SevenNet-0 (machine-learned potential) run on PdCd2 (space group P-3m1) finished: lowest optical phonon at the zone centre (negative if imaginary) = 61.60 cm⁻¹
GGA-PBEsol run on Y4Hg3Zn (space group P4/mmm, tetragonal), at 8 GPa finished: lowest optical phonon at the zone centre (negative if imaginary) = 48.89 cm⁻¹
PET-MAD-S 1.6 (machine-learned potential) run on PdPb2 (space group I4/mcm, tetragonal) finished: lowest optical phonon at the zone centre (negative if imaginary) = 56.77 cm⁻¹
HSE06 run on CaIr2Al3 (space group P4/mmm) finished: lowest optical phonon at the zone centre (negative if imaginary) = 79.41 cm⁻¹
GGA-PBEsol run on GaAl5N4P2 (space group P3m1, trigonal), at 3 GPa finished: lowest optical phonon at the zone centre (negative if imaginary) = 55.63 cm⁻¹
r²SCAN run on Sn7C (space group Cm, monoclinic) finished: lowest optical phonon at the zone centre (negative if imaginary) = 24.28 cm⁻¹
PBEsol+U run on ScSi2 (scandium disilicide) (space group P6/mmm, hexagonal), on the lattice of YSi2 finished: lowest optical phonon at the zone centre (negative if imaginary) = 65.62 cm⁻¹
GGA-PBEsol run on Ca2PtIn (space group P4/mmm) finished: lowest optical phonon at the zone centre (negative if imaginary) = 68.13 cm⁻¹
MACE-MPA-0 (machine-learned potential) run on SrCaCdAsSb (space group Cmc21) finished: lowest optical phonon at the zone centre (negative if imaginary) = 43.80 cm⁻¹
r2SCAN+D3(BJ) run on W2S3Te (space group P3m1, trigonal), +2% uniaxial strain along [11-20] finished: lowest optical phonon at the zone centre (negative if imaginary) = 24.21 cm⁻¹
HSE06 run on MgRuGa (space group Pmmm, orthorhombic) finished: lowest optical phonon at the zone centre (negative if imaginary) = 153.8 cm⁻¹
HSE06 run on InAl4P3As2 (space group I-4m2) finished: lowest optical phonon at the zone centre (negative if imaginary) = 60.00 cm⁻¹
HSE06 run on BaCu2Te2 (space group P-3m1) finished: lowest optical phonon at the zone centre (negative if imaginary) = 37.45 cm⁻¹
LDA run on MnFeAl2 (space group P4/mmm) finished: lowest optical phonon at the zone centre (negative if imaginary) = 221.9 cm⁻¹
HSE06 run on Sr4Cd4SiGe3 (space group I4mm, tetragonal) finished: lowest optical phonon at the zone centre (negative if imaginary) = 68.77 cm⁻¹
r²SCAN run on Sn2O3 (space group P21/c), -1.5% biaxial strain in the (001) plane finished: lowest optical phonon at the zone centre (negative if imaginary) = 67.91 cm⁻¹, mean electronic relative permittivity = 5.784, long-wavelength refractive index (mean over directions) = 2.405
GFN1-xTB (tight binding) run on Si5Ge3 (space group P1) finished: lowest optical phonon at the zone centre (negative if imaginary) = 96.61 cm⁻¹
r²SCAN run on Li2Nb2Se3S (space group P3m1, trigonal), +1.5% uniaxial strain along [11-20] finished: lowest optical phonon at the zone centre (negative if imaginary) = 47.23 cm⁻¹
BEEF-vdW run on NbPt2 (space group Immm, orthorhombic) finished: lowest optical phonon at the zone centre (negative if imaginary) = 100.5 cm⁻¹
HSE06+D3(BJ) run on AsF4 (space group P1), at 3 GPa finished: lowest optical phonon at the zone centre (negative if imaginary) = 65.13 cm⁻¹
r²SCAN run on Cs2NbOCl5 (space group I4mm, tetragonal) finished: lowest optical phonon at the zone centre (negative if imaginary) = 19.91 cm⁻¹, mean electronic relative permittivity = 2.800, long-wavelength refractive index (mean over directions) = 1.673, birefringence (extraordinary less ordinary index) = -0.064
r²SCAN run on Hf6NiGe2 (space group P-62m) finished: lowest optical phonon at the zone centre (negative if imaginary) = 97.61 cm⁻¹
rev-vdW-DF2 run on AsSeI (space group P3m1, trigonal) finished: lowest optical phonon at the zone centre (negative if imaginary) = 79.90 cm⁻¹, lattice thermal conductivity across the c axis at 300 K = 3.659 W/(m K)
HSE06 run on FeAuF6 (space group R-3), on the lattice of RuAuF6 (remark: doubtful) finished: lowest optical phonon at the zone centre (negative if imaginary) = 83.40 cm⁻¹
PET-OMAD-S (machine-learned potential) run on PbSnSe2 (space group P4/mmm), +0.8% biaxial strain in the (001) plane finished: lowest optical phonon at the zone centre (negative if imaginary) = -47.33 cm⁻¹
HSE06 run on NbCo2Cu (space group Fm-3m, cubic), on the lattice of NbCo2Al (remark: doubtful) finished: lowest optical phonon at the zone centre (negative if imaginary) = 190.1 cm⁻¹
GGA-PBEsol run on Be3Zn2SeTe4 (space group R3m, rhombohedral), -0.75% uniaxial strain along [11-20] finished: lowest optical phonon at the zone centre (negative if imaginary) = 37.01 cm⁻¹
r2SCAN+D3(BJ) run on CaZn2SeO6 (space group R-3, rhombohedral), on the lattice of CaZn2TeO6 finished: lowest optical phonon at the zone centre (negative if imaginary) = 19.63 cm⁻¹, mean electronic relative permittivity = 3.875, long-wavelength refractive index (mean over directions) = 1.968, birefringence (extraordinary less ordinary index) = -0.172
HISS run on Zn2Cu (space group P4/nmm, tetragonal) finished: lowest optical phonon at the zone centre (negative if imaginary) = 82.77 cm⁻¹
WC run on stannite-type silver zinc tin sulfide, +1.5% biaxial strain in the (001) plane, other dimensions held finished: lowest optical phonon at the zone centre (negative if imaginary) = 49.93 cm⁻¹
PET-OMat-S (machine-learned potential) run on MgCd2HgTe4 (space group P2/m, monoclinic) finished: lowest optical phonon at the zone centre (negative if imaginary) = -44.94 cm⁻¹
r²SCAN run on cubic scandium mononitride, +4.5% uniaxial strain along [111] finished: lowest optical phonon at the zone centre (negative if imaginary) = 263.2 cm⁻¹